Computed values

formula; symmetry; system; method; remark; result
Pb3SSe2; C2/m; C2/m order; MS0; doubtful: it includes the strain energy of another functional's geometry; formation energy -0.50 eV per atom
C₂H₆Zn; No. 14; -; mTASK; doubtful; hole mass (harmonic mean over directions) 3.008 m_e
InNi₃; No. 194; P = 16 GPa; HSE06; -; magnetic moment 0.40 μB per atom
W₃TaS₄Se₄; No. 44; -; LDA; -; density of states within about 0.4 eV of the Fermi level 0.280 states/eV per atom
Sn₂MgPb₂S₅; No. 166; -; mBEEF; -; theoretical smallest direct gap 0.664 eV
C17H13F3O5S; P-1; at 2 GPa; HSE06+D3(BJ); doubtful: the cell isn't fully relaxed; theoretical smallest direct gap 2.458 eV
Sn₆AgBa; No. 123; -; WC; -; density of states within about 0.2 eV of the Fermi level 0.435 states/eV per atom
ordered IrGa₀.₂Al₀.₈; No. 123; -; r2SCAN; -; formation energy -0.91 eV per atom
Zr8Pt; I4/mmm; on the lattice of Ta8Pt; SCAN+rVV10; -; theoretical band gap 0.00 eV
Pd₂HfCd; No. 225; -; LDA; -; "density of states within about 0.2 eV of the Fermi level 0.548 states/eV per atom; mean Fermi velocity 5.737 10⁵ m/s; shear modulus (Hill average) 39.98 GPa; Young's modulus (Hill average) 111.5 GPa; elastic constant C11 194.5 GPa; elastic constant C12 166.8 GPa"
V₂NiCoSb₄; No. 164; +1.5% equibiaxial strain in (0001), other strain components zero; r2SCAN; doubtful: the average over energy may be far from the value at the Fermi level itself, and can even change the other way; density of states within about 0.2 eV of the Fermi level 0.776 states/eV per atom
Co3Ni; R-3m; -; LDA; -; magnetic moment 1.30 μB per atom
Mn₂Li₁₄O₉; No. 147; -; MACE-MPA-0+D3(BJ) (machine-learned potential); -; volume 9.4 Å³ per atom
CuPd₃Mg₄; No. 63; -; PBEsol; -; "density of states within about 0.4 eV of the Fermi level 0.354 states/eV per atom; energy relative to the I4/mmm order 0.175 meV/atom"
ordered CdS₀.₈Te₀.₂; No. 82; -; SevenNet-0 (machine-learned potential); -; "shear modulus (Hill average) 12.26 GPa; Young's modulus (Hill average) 33.72 GPa; elastic constant C11 58.91 GPa; elastic constant C12 37.07 GPa; elastic constant C13 40.40 GPa; elastic constant C33 53.33 GPa"
HfPtCuIn; P4/nmm; -; PET-OMat-S (machine-learned potential); -; volume 18.2 Å³ per atom